Computed values

Formula & System & Functional & Remark & Shortest bond length Cl-Zn (to the surface) [Å] & Longest bond length Cl-Zn (to the surface) [Å] & Height above the adsorbate-free surface's top heavy atom [Å] \\
\hline
wurtzite ZnO(10-10) fluorinated to 11.9 F/nm² & Cl atom (bonded to 2 Zn of the surface) of reacted TaCl5 (split into Cl4Ta (on F, O and Zn) and Cl (on Zn)), surface coverage 0.75 nm⁻² & r2SCAN+rVV10 & the surface is metastable, as it has a lower form; other products may be lower & 2.28 & 2.33 & 0.0 \\